Simulation summary

Q: What does PBEsol give for AsZr in P63/mmc (started as NiAs type)?
A: The resistivity times mean free path, ρλ (in the basal plane) is 19.51 10⁻¹⁶ Ω m², the resistivity times mean free path, ρλ (along c) is 10.64 10⁻¹⁶ Ω m² and the energy relative to the P63/mmc structure is 79.46 meV/atom.

Task: estimate the r2SCAN result for CuHfMoZr in P4mm.
Answer: resistivity times mean free path, ρλ (in the basal plane) 8.884 10⁻¹⁶ Ω m² and resistivity times mean free path, ρλ (along c) 10.51 10⁻¹⁶ Ω m²

Q: What does PBEsol give for Ca2Zn2SiGe in P-6m2?
A: The resistivity times mean free path, ρλ (in the basal plane) is 67.74 10⁻¹⁶ Ω m², the resistivity times mean free path, ρλ (along c) is 75.86 10⁻¹⁶ Ω m², the Poisson's ratio (Hill average) is 0.190, the longitudinal speed of sound in a polycrystal is 5.282 km/s, the transverse speed of sound in a polycrystal is 3.267 km/s and the elastic Debye temperature is 390.9 K.

Q: What does r2SCAN give for CuSb in P63/mmc?
A: The resistivity times mean free path, ρλ (in the basal plane) is 9.018 10⁻¹⁶ Ω m² and the resistivity times mean free path, ρλ (along c) is 7.742 10⁻¹⁶ Ω m².

Q: What does r2SCAN give for BSi in R3m?
A: The resistivity times mean free path, ρλ (in the basal plane) is 6.644 10⁻¹⁶ Ω m² and the resistivity times mean free path, ρλ (along c) is 7.161 10⁻¹⁶ Ω m².

Q: What does PBEsol give for BaCu2Ni in R3m (on the lattice of BaIr2Ni)?
A: The resistivity times mean free path, ρλ (in the basal plane) is 10.77 10⁻¹⁶ Ω m² and the resistivity times mean free path, ρλ (along c) is 35.02 10⁻¹⁶ Ω m².

Task: estimate the r2SCAN result for HfTiMoPd in P4mm.
Answer: resistivity times mean free path, ρλ (in the basal plane) 10.92 10⁻¹⁶ Ω m² and resistivity times mean free path, ρλ (along c) 19.25 10⁻¹⁶ Ω m²

Task: estimate the optPBE-vdW result for TiZnAl in P-6m2.
Answer: resistivity times mean free path, ρλ (in the basal plane) 42.51 10⁻¹⁶ Ω m² and resistivity times mean free path, ρλ (along c) 8.950 10⁻¹⁶ Ω m²

Task: estimate the r2SCAN result for IrLaPt in P-6m2 (on the lattice of LaIrNi).
Answer: resistivity times mean free path, ρλ (in the basal plane) 39.17 10⁻¹⁶ Ω m² and resistivity times mean free path, ρλ (along c) 63.24 10⁻¹⁶ Ω m²

Q: What does PBEsol give for TaWGeSi3 in P4mm?
A: The resistivity times mean free path, ρλ (in the basal plane) is 16.33 10⁻¹⁶ Ω m², the resistivity times mean free path, ρλ (along c) is 63.15 10⁻¹⁶ Ω m², the Poisson's ratio (Hill average) is 0.175, the longitudinal speed of sound in a polycrystal is 6.476 km/s, the transverse speed of sound in a polycrystal is 4.065 km/s and the elastic Debye temperature is 549.8 K.

Task: estimate the PBEsol result for Y2SiSe in R-3m (on the lattice of Sc2SiSe).
Answer: resistivity times mean free path, ρλ (in the basal plane) 24.34 10⁻¹⁶ Ω m² and resistivity times mean free path, ρλ (along c) 48.60 10⁻¹⁶ Ω m²

Q: What does PBEsol give for NiTaZn in P63/mmc?
A: The resistivity times mean free path, ρλ (in the basal plane) is 17.79 10⁻¹⁶ Ω m², the resistivity times mean free path, ρλ (along c) is 7.858 10⁻¹⁶ Ω m², the Poisson's ratio (Hill average) is 0.371, the longitudinal speed of sound in a polycrystal is 4.715 km/s, the transverse speed of sound in a polycrystal is 2.135 km/s and the elastic Debye temperature is 299.4 K.

Task: estimate the r²SCAN+rVV10 result for MoPt in P4/mmm.
Answer: resistivity times mean free path, ρλ (in the basal plane) 6.189 10⁻¹⁶ Ω m² and resistivity times mean free path, ρλ (along c) 9.122 10⁻¹⁶ Ω m²

Task: estimate the optPBE-vdW result for AuNiPdTi in I-4m2.
Answer: resistivity times mean free path, ρλ (in the basal plane) 15.90 10⁻¹⁶ Ω m² and resistivity times mean free path, ρλ (along c) 13.02 10⁻¹⁶ Ω m²

Task: estimate the PBEsol result for CN2Nb2V in I4/mmm.
Answer: resistivity times mean free path, ρλ (in the basal plane) 4.618 10⁻¹⁶ Ω m², resistivity times mean free path, ρλ (along c) 9.743 10⁻¹⁶ Ω m², Poisson's ratio (Hill average) 0.240, longitudinal speed of sound in a polycrystal 7.925 km/s, transverse speed of sound in a polycrystal 4.636 km/s and elastic Debye temperature 707.7 K

Q: What does r2SCAN give for Hf2MoRu in P4/mmm?
A: The resistivity times mean free path, ρλ (in the basal plane) is 6.933 10⁻¹⁶ Ω m² and the resistivity times mean free path, ρλ (along c) is 9.377 10⁻¹⁶ Ω m².